1. tetragonal Sc2Zr2Ag (I4/mmm), neutral point defect Va_Zr, 25-atom host supercell, chemical potentials taken from the elemental phases: DFT (r2SCAN) defect formation enthalpy ΔHf 2.34 eV
2. hexagonal Nb4InC2Se(11-20) surface (P-6m2), film 4.8 angstroms in thickness: hybrid DFT (HSE06) vacuum work function 3.86 eV
3. tetragonal CrFeCo2 (P4/mmm), neutral point defect Co_Cr, 32-atom host supercell, chemical potentials taken from the elemental phases: DFT (r2SCAN) (remark: doubtful: the run may have ended in a false, metastable or unconverged electronic or spin state) defect formation enthalpy ΔHf 4.29 eV
4. triclinic NbVO5 (P-1): DFT (LDA) (remark: doubtful: it includes the strain energy of another functional's geometry) ΔHf -2.79 eV per atom